First-principles data

* VRuPtAu (space group Pmmm): r2SCAN+D3(BJ)-ATM (remark: doubtful) total magnetic moment per atom 0.08 μ_B/atom
* Ca4TeSF4 (space group C2/m): LDA (VWN) calculated min. direct gap 1.996 eV
* VSe4 (space group P4/mcc): GGA-PBEsol bulk modulus 57 GPa
* TaPt2SSe5 (space group P3m1), under biaxial strain of -1.6% in the (0001) plane: r2SCAN+D3(BJ) (remark: without LO-TO splitting) highest phonon wavenumber at q = 0 (without LO–TO splitting) 332 cm-1